{"compound": "intermetallic LaYNi4", "space_group": "F-43m", "method": "r2SCAN", "bulk modulus K [GPa]": 117}